Formula, System, Theory, Remark, gas-phase electronic contribution to the activation free energy at 25 °C [kJ/mol], "ΔΔG‡_solv (continuum model, 25 °C) [kJ/mol]", Zero-point energy contribution to the Gibbs free energy of activation at 25 °C [kJ/mol], Thermal enthalpy component of the free energy barrier at 25 °C [kJ/mol], −TΔ‡S (25 °C) [kJ/mol]
wet chemical oxidation of the Ge-Si bond in SiGe (cluster model Ge(SiH3)(OH)2-SiH3) by HO2⁻ in water, "explicit solvation by 6 extra waters, 1 molar etchant, oxidation in more than one elementary step", ωB97M-V/SMD//B3LYP-D4, this method missed its lab check; ωB97M-V's barriers for Ge and SiGe are far above those from measured etch rates, -147.8, 98.2, 12.7, -2.4, 59.4
the aqueous cleavage of the Si-O bond of SiF3-OB(OH)2 (a cluster model of borosilicate glass) by HF with H3O⁺, "3 further explicit waters, etchant at 1 mol/L, its parts already together, associative path", ωB97M-V/SMD//B3LYP-D4, this method missed its lab check, -4.2, -26.2, 17.4, -2.3, 60.3
HF-promoted aqueous hydrolysis of SiCl(OH)2-Cl at the Si-Cl bond, "3 extra explicit H2O, [etchant] = 1 M, associative pathway", ωB97M-V/SMD//B3LYP-D4, this method missed its lab check, 29.1, -51.1, 11.5, -1.4, 56.7
aqueous cleavage of the Si-O bond of Si(OH)3-OAl(OH)3⁻ (a cluster model of a silicate of Al) by HF with H3O⁺, "3 more waters included explicitly, 1 mol dm⁻³ etchant with its components already associated, proceeds associatively", ωB97M-V/SMD//B3LYP-D4, "this method missed its lab check; the metal has fewer neighbors than in many solids, so may react far more easily than its film; the metal may hold too few waters; forms with a further bridge, which can be much lower, were left out", 50.4, -15.0, 6.9, -4.9, 12.2
aqueous cleavage of the Ge-S bond of Ge(OH)3-SGeH3 (a cluster model of sulfur-passivated germanium) by H2O2 (keeping its O-O bond), "3 extra explicit H2O, [etchant] = 1 M, associative pathway", ωB97M-V/SMD//B3LYP-D4, this method missed its lab check, -25.8, 75.8, -2.7, -3.3, 61.3
aqueous Si–C hydrolysis by H2O in SiC or SiCO modeled as a Si(OH)3-CH2SiH3 cluster, "1 further explicit water, in pure water, direct path with no adduct", ωB97M-V/SMD//B3LYP-D4, this method missed its lab check, 150.9, 7.5, -0.9, -3.0, 41.1
"breaking of the In-O bond in a cluster model of In2O3, In(OH)2(H2O)-OIn(OH)2(H2O), on reaction with F⁻ in the aqueous phase", "plus 3 explicit H2O, etchant conc. 1 M, route beginning with attachment of the incoming group to the metal", ωB97M-V/SMD//B3LYP-D4, "this method missed its lab check; the metal has fewer neighbors than in many solids, so may react far more easily than its film; the metal may hold too few waters; ωB97M-V's barriers on metals are below measured ones; forms with a further bridge, which can be much lower, were left out", 57.3, -17.1, -8.0, 0.0, -1.2
Si–N bond rupture upon HF attack on the silicon nitride model compound Si(NH2)2F-NH2 in aqueous media, "3 extra explicit H2O, [etchant] = 1 M, associative pathway", ωB97M-V/SMD//B3LYP-D4, this method missed its lab check; ωB97M-V's Si-N barriers are far below those from measured etch rates, 12.5, 33.9, -15.1, 5.7, -13.3